Simulation summary

crystal; space group; functional; result
rhombohedral Ba3SrMg8; R3m; DFT (r2SCAN); "ħω_p (intraband, unscreened) 3.01 eV; minimum unscreened plasma energy over polarizations 2.82 eV; lowest plasmon energy 8.97 eV; −ε′/ε″ (633 nm) 1.4; solar absorptance αs (opaque) 30 %; daylight transmission at 10 nm thickness 48 %"
Pd6AgAl; P4/mmm; DFT (r2SCAN); "ħω_p (intraband, unscreened) 5.67 eV; −ε′/ε″ (633 nm) 0.51; solar absorptance αs (opaque) 31 %; daylight transmission at 10 nm thickness 26 %; bandwidth of hyperbolic dispersion 0.00 eV; mean interband ε″ (800–2500 nm) 33"
Bi2SbAs3; Pmmn; r2SCAN+rVV10; "ħω_p (intraband, unscreened) 2.88 eV; minimum unscreened plasma energy over polarizations 2.00 eV; lowest plasmon energy 16.27 eV; −ε′/ε″ (633 nm) 2.1; solar absorptance αs (opaque) 12 %; daylight transmission at 10 nm thickness 12 %"
tetragonal Y2Cu3Ga5; P-4m2; DFT (r2SCAN); "ħω_p (intraband, unscreened) 5.32 eV; minimum unscreened plasma energy over polarizations 5.16 eV; lowest plasmon energy 14.22 eV; −ε′/ε″ (633 nm) 0.12; solar absorptance αs (opaque) 39 %; daylight transmission at 10 nm thickness 28 %"